Calculated properties

With B3LYP-D4/C-PCM, we obtain for the second intermediate in the aqueous cleavage of the Si-Si bond of Si(OH)2F-SiH3 (a cluster model of silicon) by OH⁻ (3 further explicit waters, etchant at 1 mol/L, associative path; at this point: with the bond broken and a new group on the center) a Si-Si distance (bond to the leaving group) of 4.186 Å.
Calculations on the second transition state in the aqueous oxidation of the Si-Si bond of SiH2(OH)-Si(GeH3)3 (a cluster model of SiGe) by peracetic acid (3 further explicit waters, etchant at 1 mol/L, multistep oxidation; at this point: Si-O forms, Si-Si breaks and O-O breaks) with B3LYP-D4/C-PCM yield a Si-Si distance (bond to the leaving group) of 2.423 Å and a magnitude of the imaginary frequency of 355 cm-1.
Calculations on the second transition state in the aqueous cleavage of the Si-Si bond of Si(SiH3)2(OH)-SiH3 (a cluster model of silicon) by OH⁻ (3 further explicit waters, etchant at 1 mol/L, associative path; at this point: Si-Si breaks) with B3LYP-D4/C-PCM yield a Si-Si distance (bond to the leaving group) of 3.716 Å and a magnitude of the imaginary frequency of 35 cm-1.
Calculations on the first transition state in the aqueous cleavage of the Si-Si bond of Si(SiH3)F2-SiH3 (a cluster model of silicon) by OH⁻ with N(CH3)4⁺ (3 further explicit waters, etchant at 1 mol/L, its parts already together, associative path; at this point: Si-O forms and 2 H transfers) with B3LYP-D4/C-PCM yield a Si-Si distance (bond to the leaving group) of 2.345 Å, a magnitude of the imaginary frequency of 495 cm-1, a Si-O distance (forming bond) of 2.279 Å and an angle between the forming bond and the bond to the leaving group of 83 degrees.
Calculations on the first intermediate in the aqueous cleavage of the Si-Si bond of Si(OH)3-SiH3 (a cluster model of silicon) by F⁻ (no further explicit waters, etchant at 1 mol/L, associative path; at this point: adduct) with B3LYP-D4/C-PCM yield a Si-Si distance (bond to the leaving group) of 2.355 Å, a Si-F distance (new bond) of 1.816 Å and an angle between the new bond and the bond to the leaving group of 84 degrees.
Calculations on the intermediate in the aqueous cleavage of the Si-Si bond of Si(OH)3-SiH3 (a cluster model of silicon) by water (4 further explicit waters, in pure water, associative path; at this point: adduct) with B3LYP-D4/C-PCM yield a Si-Si distance (bond to the leaving group) of 2.342 Å.
Calculations on the third transition state in the aqueous cleavage of the Si-Si bond of SiH(OSiH3)2-SiH3 (a cluster model of silicon's native oxide) by OH⁻ (3 further explicit waters, etchant at 1 mol/L, associative path; at this point: H transfer) with B3LYP-D4/C-PCM yield a Si-Si distance (bond to the leaving group) of 4.109 Å and a magnitude of the imaginary frequency of 573 cm-1.
Calculations on the first transition state in the aqueous oxidation of the Si-Si bond of SiH2(OH)-Si(SiH3)2GeH3 (a cluster model of SiGe) by peracetic acid (3 further explicit waters, etchant at 1 mol/L, multistep oxidation; at this point: Si-O forms and H transfer) with B3LYP-D4/C-PCM yield a Si-Si distance (bond to the leaving group) of 2.374 Å, a magnitude of the imaginary frequency of 103 cm-1, a Si-O distance (forming bond) of 1.922 Å and an angle between the forming bond and the bond to the leaving group of 91 degrees.
With B3LYP-D4/C-PCM, we obtain for the fourth intermediate in the aqueous cleavage of the Si-Si bond of Si(NH2)3-SiH3 (a cluster model of silicon-rich nitride) by HF (3 further explicit waters, etchant at 1 mol/L, associative path; at this point: adduct) a Si-Si distance (bond to the leaving group) of 2.427 Å.
With B3LYP-D4/C-PCM, we obtain for the third transition state in the aqueous cleavage of the Si-Si bond of SiH2(SiH3)-SiH3 (a cluster model of silicon) by F⁻ (3 further explicit waters, etchant at 1 mol/L, associative path; at this point: Si-O forms and H transfer) a Si-Si distance (bond to the leaving group) of 4.328 Å, a magnitude of the imaginary frequency of 788 cm-1, a Si-O distance (forming bond) of 2.113 Å and an angle between the forming bond and the bond to the leaving group of 42 degrees.
Calculations on aqueous Si(GeH3)2(OH)-SiH3 (before any attack on the bond shown by the dash) with B3LYP-D4/C-PCM yield a Si-Si distance (bond to the leaving group) of 2.346 Å.
Calculations on the third transition state in the aqueous cleavage of the Si-Si bond of Si(SiH3)(OH)F-SiH3 (a cluster model of silicon) by F⁻ (3 further explicit waters, etchant at 1 mol/L, associative path; at this point: 2 H transfers) with B3LYP-D4/C-PCM yield a Si-Si distance (bond to the leaving group) of 4.089 Å and a magnitude of the imaginary frequency of 1182 cm-1.